{"compound": "SrGaO(BO3)", "space_group": "Pccn", "system": "Sr 3d core level, reference: strontium, in space group 225", "method": "r²SCAN", "binding energy relative to the valence band maximum [eV]": 131.18, "core-level shift [eV]": -3.02, "core-level binding energy shift due to initial-state effects [eV]": -5.20, "final-state contribution to the core-level shift [eV]": 2.19}
{"compound": "monoclinic Bi2OF4", "space_group": "C2/c", "method": "r²SCAN+rVV10", "rms displacement of Bi along the a axis at 298 K [angstrom]": 0.087, "Bi rms displacement from equilibrium along b, ⟨u_b²⟩^(1/2), at 298 K [angstrom]": 0.091, "rms thermal displacement of Bi atoms parallel to c at 298 K [angstrom]": 0.091, "rms displacement of O along the a axis at 298 K [angstrom]": 0.092, "O rms displacement from equilibrium along b, ⟨u_b²⟩^(1/2), at 298 K [angstrom]": 0.093, "rms thermal displacement of O atoms parallel to c at 298 K [angstrom]": 0.086}
{"compound": "MnFeV4O12", "space_group": "C2", "method": "r²SCAN+U and HSE06", "second-order elastic constant C11 [GPa]": 103, "second-order elastic constant C12 [GPa]": 44.7, "second-order elastic constant C13 [GPa]": 39.7, "second-order elastic constant C22 [GPa]": 81.9, "second-order elastic constant C23 [GPa]": 34.3, "second-order elastic constant C33 [GPa]": 110}
{"compound": "beta-TeI", "space_group": "C2/m", "system": "at 300 K", "method": "r²SCAN+rVV10", "100 × F_cubic/F_harmonic at classical thermal displacements": 21, "percent 4-phonon contribution to τ⁻¹ of heat-carrying phonons": 15, "100 × κC/(κP + κC)": 7}
{"compound": "orthorhombic BN", "space_group": "Fmm2", "system": "hole carriers", "method": "HSE06 + SOC", "largest ratio of power factor to scattering time at 300 K [×10¹⁰ W/(m K² s)]": 9.8, "largest ratio of power factor to scattering time at 600 K [×10¹⁰ W/(m K² s)]": 34, "largest ratio of power factor to scattering time at 900 K [×10¹⁰ W/(m K² s)]": 68}
{"compound": "orthorhombic BaSrMgSb2", "space_group": "Cmc21", "method": "r²SCAN and r²SCAN+rVV10", "n (E ∥ a)": 2.984, "nb": 2.937, "refractive index for light polarized along the c axis": 2.915}
{"compound": "RbGd2CuS4", "space_group": "Cmcm", "system": "at 600 K", "method": "r²SCAN", "intragrain lattice thermal conductivity along a for a grain size of 100 nm [W m-1 K-1]": 1.7, "single-grain lattice thermal conductivity κl (b axis, 100 nm grain) [W m-1 K-1]": 0.88, "κL along c in a single 100 nm grain [W m-1 K-1]": 1.0}
{"compound": "monoclinic RhSeF", "space_group": "C2/m", "system": "at 300 K", "method": "r²SCAN+rVV10", "50% quantile of the κL-weighted phonon frequency distribution [cm-1]": 72, "90% quantile of the κL-weighted phonon frequency distribution [cm-1]": 143}